Calculated properties

We ran r²SCAN+U with the gap of HSE06, with independent particles on MnMgF6 (space group R-3, No. 148) (gap: HSE06, wavelength: 226, period: 91, width: 27, height: 137) and found that its thin-film refractive index (n) at λ = 226 nm is 1.95 and its film extinction coefficient at 226 nm is 0.08.